Simulation summary

Crystal & Symmetry & System & Functional & Distance between the Ru-Si neighbours that the load stretches most (at 0% tensile strain) [Å] & Distance between the Ru-Si neighbours that the load stretches most (at 1% tensile strain) [Å] & Distance between the Ru-Si neighbours that the load stretches most (at 2.5% tensile strain) [Å] & Distance between the Ru-Si neighbours that the load stretches most (at 5% tensile strain) [Å] \\
\hline
RuSi & Pm-3m & [110] tensile deformation with full transverse and shear relaxation & r2SCAN & 2.523 & 2.539 & 2.563 & 2.604 \\